DFT results

AgMg4ScS6 (Fddd) by DFT-r2SCAN → incompressibility 81 GPa
rhombohedral Ba5 Co1 Hf5 O18 Pr1 (R3) by DFT-HSE06 (remark: 4f levels left out) → calculated E$_{gap}$ 4.59 eV
orthorhombic B1 F1 O1 (Pbca) by DFT-r2SCAN → static dielectric constant κ 3.9
TaV3O4(PO4)4 (I4) by r²SCAN+U → formation energy per atom -2.51 eV per atom
cubic Al5 Li1 S8 (F$\bar{4}$3m) by DFT-r2SCAN → formation energy per atom -1.30 eV per atom
triclinic O15 Zr8 (P1) by DFT-r2SCAN → mean atomic volume 12.2 A^3/atom
cubic Ba4 Cu4 Sn19 (I$\bar{4}$3m) by r²SCAN+rVV10 → modulus of rigidity 12 GPa, E 34 GPa
orthorhombic Ga1 S2 Sb1 Se1 (Cmc2$_1$) by rev-vdW-DF2 → density ρ 4.41 g/cm3, energy above the convex hull of competing phases 48 meV atom⁻¹
2H-MoSe$_2$(0001) slab by r²SCAN+rVV10 → surface energy 0.18 J m-2
rhombohedral N7 Nb1 Zr6 (R$\bar{3}$) by DFT-PBEsol → mean atomic volume 11.6 A^3/atom
orthorhombic Al1 As1 O8 Ti2(101) slab (C222) by DFT-r2SCAN → surface energy 0.92 J m-2
trigonal C2 Li2 Pd1 (P$\bar{3}$m1) by HSE06, of the electrons alone, at long wavelengths → optical birefringence 0.058, optical index n 2.954